Simulation summary

Crystal  Symmetry  Method  Bulk modulus [GPa]
Ti4W6O25  I-4  r2SCAN+U  169
MgZnGa2Al2Te2Se6  P1  r2SCAN+rVV10  41
Ni6SnSb  Pmm2  DFT-r2SCAN  188
Ta4S  P4/nmm  r2SCAN+D4  98
Y13Hf16N30  P-3m1  DFT-r2SCAN  222
PtTi5O12  P-421m  r2SCAN+U  239
Gd2FeN3  Immm  DFT-r2SCAN  178
Y6Mg22Zr  R3m  DFT-r2SCAN  43
BeCoAlO4  Pnma  DFT-r2SCAN  240
MgPdPtPb  Cmcm  DFT-PBEsol  111
Pd3Au7  Cm  DFT-r2SCAN  164
Th2Rh12As7  P-3  DFT-r2SCAN  190
RbLaRu4As4  P4/mmm  DFT-r2SCAN  66
Sr3Nb2O7  I4/mmm  DFT-r2SCAN  158
Zr6Fe9Al2Si  P63/mcm  DFT-r2SCAN  134
PbTiI6  P-3m1  r2SCAN+rVV10  8
CaRhO3  I4/m  DFT-r2SCAN  154
Ca5Lu4Ge10  Cmmm  DFT-r2SCAN  64
Bi10Se3  R-3m  r2SCAN+D4  31
AgBe2Au3O8  P21/m  r2SCAN+rVV10  137
B6PoO12  R-3  DFT-r2SCAN  21
TmFe2Si2  I4/mmm  DFT-r2SCAN  135
Ba3SnIr2O9  P63/mmc  DFT-r2SCAN  146
RhPdAl2  Pmma  DFT-r2SCAN  190
RhCu9Al8  P-3m1  DFT-r2SCAN  148
NaY11Zr3TcO24  P1  DFT-r2SCAN  135
NiGe2O6  Pnma  DFT-r2SCAN  221
KSr2NF2  P-3m1  DFT-r2SCAN  51
TiTaC  R-3m  DFT-r2SCAN  196
Mg4W3O14  P-1  r2SCAN+U  128
CoPd2Pt2  R-3m  DFT-r2SCAN  217
LiSr2Mg2GaN4  P21/m  DFT-r2SCAN  99